[HSE06] GaN, substitutional K impurity at the Ga site, charge -1, spin 1/2, about Cs symmetry, nucleus: Ga with 4 N at 1.94 to 1.98 Å, 4.95 Å from the atom with the most spin (remark: the isotropic part lacks core polarization): isotropic ⁶⁹Ga hyperfine coupling a = -4.66 MHz, axial ⁶⁹Ga hyperfine coupling b (A∥ = a + 2b) = 0.18 MHz